Simulation summary

Calculations on Na4Mg2Sn6B9N9Se16 in P-6m2 with r2SCAN+rVV10 yield a volume of 19.7 Å3/atom.
Calculations on a (110)-oriented surface of AlGa₂V in #119 with r2SCAN+rVV10 yield a WF of 4.08 eV.
With r²SCAN, we obtain for the (101) surface of LiInSiO4 in Pnma an ionisation energy of 6.13 eV.
With r²SCAN, we obtain for scandium monogermanide in #63 a volume of 19.1 Å3/atom.
Calculations on FeIr₃La₂ in #166 with r²SCAN yield an E_form of -0.64 eV per atom.
With r2SCAN+U, we obtain for GdTiO3 in Pnma an E_form of -3.55 eV per atom.
Calculations on a (100)-oriented surface of Bi₂Ir in #14 with r²SCAN yield a surface energy σ of 0.84 J/m2.
With r2SCAN+rVV10, we obtain for MgBe12C5N2 in I-4m2 a net spin moment of 0.00 μ_B/atom.
With r²SCAN, we obtain for Ag₂MgNd₂ in #127 an E_form of -0.27 eV per atom.
With r2SCAN+U, we obtain for Ca₂F₂MgO₂₂Si₈V₄ in #12 a shear modulus of 54 GPa and a tensile modulus of 132 GPa.
With r2SCAN+rVV10, we obtain for a (001)-oriented surface of GdHg₁₀LiS₈Se₄ in #1 (remark: perhaps lowered by a distortion) a surface energy σ of 0.39 J/m2.
Calculations on AlCuLiMg in #216 with r²SCAN yield a shear modulus of 53 GPa and a tensile modulus of 127 GPa.
Calculations on Al₂BiF₃O₃ in #185 with r2SCAN+D4 yield a bulk modulus of 76 GPa.
With r²SCAN, we obtain for alpha-B₂CuO₆Sr₂ a calculated VBM–CBM gap of 1.56 eV.
Calculations on ordered Mg₀.₈Cd₀.₂Te₀.₂Se₀.₈ in #44 with the study of doping limits (r2SCAN+rVV10, against HSE06's band edges) yield a p-type pinning level E_pin − E_VBM of -0.33 eV, an n-type doping limit (E_CBM − E_F) of -0.06 eV and a larger of the n-type and p-type doping limits of -0.06 eV.
Calculations on NiPd₃Si₄ in #26 with r²SCAN yield a shear modulus of 72 GPa and a tensile modulus of 190 GPa.
Calculations on F_N in ordered In₀.₂₅Al₀.₇₅N in #31 with r2SCAN, against HSE06's band edges yield a donor transition level below the conduction band minimum of 1.20 eV and a depth of the deepest fluorine defect level of 1.21 eV.
Calculations on BaO₁₂W₆ in #148 with r²SCAN yield a frequency of the lowest-lying optic mode at the zone centre of 68 cm⁻¹ and a maximum zone-center phonon frequency without the nonanalytic correction of 766 cm⁻¹.
Calculations on Pb₃Te₄Tl in #221 with r²SCAN yield a calculated VBM–CBM gap of 0.00 eV.
Calculations on BeCsRbSiTe₄ in #5 with HSE yield a calculated smallest direct band-gap energy E_g,dir of 2.33 eV and a calculated fundamental gap including spin–orbit effects of 2.04 eV.
Calculations on Hg3Te2Se in P42/mmc with r2SCAN+rVV10 yield a calculated VBM–CBM gap of 0.00 eV.
With HSE, we obtain for Cs₂SiTe₃ in #12 a calculated VBM–CBM gap of 1.84 eV.
Calculations on Hf₂PdTe₂ in #139 with GGA-PBEsol yield a bulk modulus of 69 GPa.
With r²SCAN, we obtain for BeN₄SiSnZn in #7 a net spin moment of 0.00 μ_B/atom.